Within r2SCAN, LaSc3InN5 (#1) (remark: the magnetic order is undecided) is found to have a net magnetization of 0.01 Bohr magnetons per atom.

Within HSE06 with spin-orbit coupling where it matters, over all directions, Zn8Se7S (F-43m) (carriers: both) is found to have a m_e* of 0.15 mₑ.